| Compound | Symmetry | Method | Remark | Result |
|---|---|---|---|---|
| BeCdGe2As4 | I-42m | hybrid DFT (HSE06) | - | phonon thermal conductivity along a at room temperature from the BTE with HSE06 force constants 19.20 W/(m·K); κ<sub>lat</sub> along the b axis at room temperature from the phonon Boltzmann equation in HSE06 19.20 W/(m·K); HSE06 lattice thermal conductivity κ<sub>lat</sub> in the c direction at room temperature from the phonon Boltzmann equation 13.62 W/(m·K); κ-weighted median phonon MFP (HSE06, BTE, 300 K) 252.5 nm; Tr(κ<sub>L</sub>)/3 of the isotope-pure crystal at room temperature from the phonon Boltzmann equation with HSE06 18.02 W/(m·K); four-phonon scattering fraction for heat-carrying phonons at room temperature (BTE, HSE06) 10.0 % |
| cesium cobalt oxide CsCoO<sub>2</sub> | P2<sub>1</sub>/c | r2SCAN+U+rVV10 | - | ρ<sub>calc</sub> 4.94 g/cm³; decomposition energy (negative if stable) -10 meV atom⁻¹ |
| ordered Sc<sub>0.25</sub>Al<sub>0.75</sub>N | Amm2 | an independent-particle absorption spectrum (r2SCAN, shifted to HSE06's gap) | - | calculated absorption onset relative to the band gap 0.64 eV; birefringence at a wavelength of 589 nm 0.024; real refractive index (589 nm) 2.22 |
| Bi2MgSnO6 | R3 | r2SCANh | without LO-TO splitting | top zone-centre optical mode 675 cm⁻¹ |